DFT results

As$_{2}$Te$_{3}$(100) (C2/m) covered by ThNi$_{2}$(10$\bar{1}$1) (P6/mmm)
functional: r2SCAN+rVV10 with HSE06 band edges
remark: this method failed a lab check: a barrier's change between two metals on one substrate
n-type Schottky barrier: 0.22 eV
p-type Schottky barrier: 0.44 eV

NbZn$_{3}$ on a GaN(0001) substrate
functional: r2SCAN with HSE06 band edges
remark: this method failed its lab check
n-type Schottky barrier: 1.14 eV
p-type Schottky barrier: 2.01 eV

amorphous Al0.6Mg0.4O1.3 on 4H-SiC
functional: r2SCAN with hybrid band edges
remark: a learned potential made the glass; this method failed a lab check: barrier for electrons
ΔE$_{c}$ (Al$_{0.6}$Mg$_{0.4}$O$_{1.3}$ relative to 4H-SiC): 0.951 eV

PdSb on a ZnTe(001) substrate
functional: r2SCAN with HSE06 band edges
remark: this method failed its lab check
n-type Schottky barrier: 1.26 eV
p-type Schottky barrier: 0.70 eV

NiSi$_{2}$ on a Si(110) substrate, with Sr segregation
functional: r2SCAN with HSE06 band edges
remark: this method failed its lab check
n-type Schottky barrier: 0.40 eV
p-type Schottky barrier: 0.72 eV

Hf(0001) coating on tetragonal zirconia-type HfO$_{2}$(101)
functional: r2SCAN+rVV10 with HSE06 band edges
n-type Schottky barrier: 1.38 eV
observed: Hf on HfO2: Schottky barrier for electrons 2.15 eV (passive film grown on the metal, in electrolyte, internal photoemission)

CuI(110) (F$\bar{4}$3m) covered by LiZn(110) (Fd$\bar{3}$m)
functional: r2SCAN+rVV10 with HSE06 band edges
remark: this method failed a lab check: a barrier's change between two metals on one substrate
n-type Schottky barrier: 1.36 eV
p-type Schottky barrier: 1.20 eV

Al$_{3}$Sc(111) coating on NaCl(001)
functional: r2SCAN+rVV10 with HSE06 band edges
n-type Schottky barrier: 2.83 eV

Gd on an AlGaN$_{2}$(10$\bar{1}$0) substrate
functional: r2SCAN with HSE06 band edges
remark: this method failed its lab check; 4f levels left out
n-type Schottky barrier: 0.75 eV
p-type Schottky barrier: 3.43 eV

Gd$_{2}$O$_{3}$(110) (Ia$\bar{3}$) covered by IrO$_{2}$(100) (P4$_{2}$/mnm)
functional: r2SCAN+rVV10 with HSE06 band edges
remark: this method failed a lab check: a barrier's change between two metals on one substrate; 4f levels left out
n-type Schottky barrier: 3.24 eV
p-type Schottky barrier: 2.15 eV

Ho on an AlGaAs$_{2}$(001) substrate
functional: r2SCAN with HSE06 band edges
remark: this method failed a lab check: a barrier's change between two contacts on one III–V crystal; this method failed a lab check: a barrier's change between two nitrides or other such compounds on Si or Ge; 4f levels left out
n-type Schottky barrier: 0.32 eV
p-type Schottky barrier: 1.42 eV

monolayer SnS on Ni(110)
functional: r2SCAN+rVV10 with HSE06 band edges
remark: the sheet didn't stay whole; this method failed a lab check: a barrier's change between two contacts, against spectra
n-type Schottky barrier: 0.67 eV
p-type Schottky barrier: 1.468 eV

TaPt$_{2}$ on a H-terminated diamond(111) substrate
functional: r2SCAN with HSE06 band edges
remark: this method failed its lab check
n-type Schottky barrier: 4.71 eV
p-type Schottky barrier: 0.59 eV

Ca$_{3}$AsN(100) (Pnma) covered by LaPb$_{3}$(110) (Pm$\bar{3}$m)
functional: r2SCAN+rVV10 with HSE06 band edges
remark: this method failed a lab check: a barrier's change between two metals on one substrate
n-type Schottky barrier: 0.96 eV
p-type Schottky barrier: 0.67 eV

SnS$_{2}$(0001) (P$\bar{3}$m1) covered by NbTe$_{2}$(20$\bar{1}$) (C2/m)
functional: r2SCAN+rVV10 with HSE06 band edges
remark: this method failed a lab check: a barrier's change between two metals on one substrate
n-type Schottky barrier: 0.28 eV
p-type Schottky barrier: 2.01 eV

ScNi$_{2}$ on a Si(110) substrate
functional: r2SCAN with HSE06 band edges
remark: this method failed its lab check
n-type Schottky barrier: 0.41 eV
p-type Schottky barrier: 0.71 eV

Pd(001) coating on MoO$_{3}$(100)
functional: r2SCAN+rVV10 with HSE06 band edges
n-type Schottky barrier: 0.39 eV

Nb$_{2}$O$_{5}$(100) (C2/c) covered by ZrTe(10$\bar{1}$1) (P$\bar{6}$m2)
functional: r2SCAN+rVV10 with HSE06 band edges
remark: this method failed a lab check: a barrier's change between two metals on one substrate
n-type Schottky barrier: 0.24 eV
p-type Schottky barrier: 3.86 eV

Ag(111) coating on Y$_{2}$Si$_{2}$O$_{7}$(110)
functional: r2SCAN+rVV10 with HSE06 band edges
n-type Schottky barrier: 2.74 eV

K(110) coating on AlN(10$\bar{1}$0)
functional: r2SCAN+rVV10 with HSE06 band edges
n-type Schottky barrier: 2.34 eV

Al(100)–1L SnO interface
functional: r2SCAN+rVV10 with HSE06 band edges
remark: this method failed a lab check: a barrier's change between two contacts, against spectra
n-type Schottky barrier: 1.629 eV
p-type Schottky barrier: 2.359 eV

CuAlSe$_{2}$(103) (I$\bar{4}$2d) covered by Au(111) (Fm$\bar{3}$m)
functional: r2SCAN+rVV10 with HSE06 band edges
remark: this method failed a lab check: a barrier's change between two metals on one substrate
n-type Schottky barrier: 1.40 eV
p-type Schottky barrier: 0.91 eV

Pd$_{2}$B on an AlGaSb$_{2}$(001) substrate
functional: r2SCAN with HSE06 band edges
remark: this method failed its lab check
n-type Schottky barrier: 0.45 eV
p-type Schottky barrier: 0.39 eV

N in place of Ge or Si at the interface of NiSi0.5Ge0.5(010) on Si0.5Ge0.5(001), 1.62×10¹⁴ per cm²
functional: HSE06 hybrid DFT
remark: another sort of site lies lower; a lone dopant may differ; an idealized interface; the same calculation in r2SCAN failed its lab check
n-type Schottky barrier Φ$_{Bn}$: 0.70 eV
p-type Schottky barrier height: 0.22 eV